First-principles data

| Compound | Symmetry | Case | Method | Remark | Mean strain normal to the load axis [%] |
|---|---|---|---|---|---|
| Al3As2Sb | P3m1 | [1-100] axis strained uniaxially by +1.5% | DFT-PBEsol | - | -0.369 |
| Tl2CdGeTe4 | I-42m | [001] axis strained uniaxially by +2% | DFT-PBEsol | - | -0.609 |
| CsKNO8I | I-4m2 | [110] axis strained uniaxially by -1.2% | DFT-PBE | - | 0.502 |
| GeSi4C5 | I-4m2 | -1.2% uniaxial strain along [110] | DFT-PBEsol | - | 0.323 |
| Bi2RuFeO6 | R3 | [0001] axis strained uniaxially by -0.8% | DFT-PBE | - | 0.184 |
| Li2CuO2 | C2/c | [100] axis strained uniaxially by -0.5% | DFT (LDA) | doubtful | 0.104 |
| YSc2InN4 | I-4m2 | [110] axis strained uniaxially by -1% | DFT-PBEsol | - | 0.223 |
| Si3Ge2Sn | P3m1 | +1.5% uniaxial strain along [1-100] | DFT-PBEsol | - | -0.341 |
| ScBP2 | P-3m1 | [0001] axis strained uniaxially by -0.75% | PBE+D3(BJ) | - | 0.153 |
| CdHgTe2 | P3m1 | [1-100] axis strained uniaxially by +2.4% | DFT-PBE | - | -0.783 |
| In2GaAlAs4 | R3m | -2.25% uniaxial strain along [0001] | DFT (LDA) | - | 0.561 |
| GaAlNP | P3m1 | [0001] axis strained uniaxially by +2% | DFT-PBEsol | - | -0.395 |
| CaGaAl2As | P3m1 | [0001] axis strained uniaxially by -1% | DFT-PBE | - | 0.222 |
| Ta5NbN6 | P-6 | +2.4% uniaxial strain along [11-20] | DFT-PBEsol | - | -0.588 |
| W4MoN5 | P-6m2 | [0001] axis strained uniaxially by +1% | DFT-r2SCAN | - | -0.269 |
| SiSn | P63mc | [1-100] axis strained uniaxially by +1% | DFT-PBEsol | - | -0.217 |
| TiMo2NbS8 | P3m1 | [1-100] axis strained uniaxially by -1% | PBE+D3(BJ) | - | 0.213 |
| Sr2Cu3O4Br2 | I4/mmm | [001] axis strained uniaxially by -0.5% | DFT-PBEsol | - | 0.050 |
| SnSi5C6 | P3m1 | [0001] axis strained uniaxially by +2.4% | DFT-PBE | - | -0.224 |
| YScN2 | P4/mmm | [110] axis strained uniaxially by -0.8% | DFT-PBE | - | 0.171 |
| Sn2CGe | P3m1 | [0001] axis strained uniaxially by -1% | DFT-PBE | - | 0.232 |
| CdHgBe2S4 | P3m1 | [0001] axis strained uniaxially by +1.5% | DFT-PBEsol | - | -0.528 |
| Cd4SnSiO8 | I-4 | [001] axis strained uniaxially by +0.75% | DFT-PBEsol | - | -0.294 |
| CdI2-type HfS2 | - | [1-100] axis strained uniaxially by +1% | PBE+D3(BJ) | - | -0.170 |
| InGa3O6 | R3 | [0001] axis strained uniaxially by -2.25% | DFT-PBEsol | - | 0.539 |
| Co4GeSi3 | R3 | [11-20] axis strained uniaxially by -1% | DFT-r2SCAN | - | 0.281 |
| Ir2TlPb2 | P-3m1 | -1.2% uniaxial strain along [0001] | DFT-PBEsol | - | 0.531 |
| CdZn4S4Se | R3m | [11-20] axis strained uniaxially by -2.4% | DFT-PBEsol | - | 0.734 |
| Y2Ni3PCl | R3m | [0001] axis strained uniaxially by -1% | DFT-PBE | - | 0.394 |
| Pd6GeSi2 | P-6 | [0001] axis strained uniaxially by -2.25% | DFT-PBE | - | 0.936 |
| MgScPtSi | P63mc | -1.5% uniaxial strain along [1-100] | DFT-PBEsol | - | 0.476 |
| TiMoN | I-4m2 | [001] axis strained uniaxially by -1% | DFT-PBEsol | - | 0.245 |